Calculated properties

r²SCAN+D3(BJ) gives SbP3O4F4 (space group P1) (on the lattice of AsP3O4F4) a lowest optical phonon at the zone centre (negative if imaginary) of 51.80 cm⁻¹. PBEsol gives CdHg3Se2Te2 (space group Cmm2, orthorhombic) an energy of formation of -0.2 eV per atom. r²SCAN+D3(BJ)-ATM predicts that IrKTe2 (space group P-3m1, trigonal) has a lowest optical phonon at the zone centre (negative if imaginary) of 97.77 cm⁻¹, a mean electronic relative permittivity of 10.62 and a long-wavelength refractive index (mean over directions) of 3.259. PBEsol+SOC gives V2MoS5Te (space group P3m1) a net moment of 0.2 μB per atom. PBEsol predicts that YCsO2 (space group P63/mmc) (remark: doubtful: two programs disagree under PBEsol) has a computed band gap of 1.0 eV. PET-OMat-S (machine-learned potential) predicts that F6NiRh (space group R-3, rhombohedral) (+2.4% biaxial strain in the (0001) plane) has an energy relative to the unstrained cell of 1.725 meV/atom and a mean in-plane stress, positive in tension of 0.893 GPa. rigid-ion Morse (force field) predicts that Mg3O8Si2Zn (space group R-3m, rhombohedral) has an elastic constant C44 of 95.85 GPa, a Poisson's ratio (Hill average) of 0.271, a longitudinal speed of sound in a polycrystal of 8.957 km/s, a transverse speed of sound in a polycrystal of 5.024 km/s and an elastic Debye temperature of 783.1 K. HSE06 predicts that C5Nb2Si2Ti (space group P3m1, trigonal) (remark: without LO-TO splitting) has a top optical phonon of 810 cm⁻¹.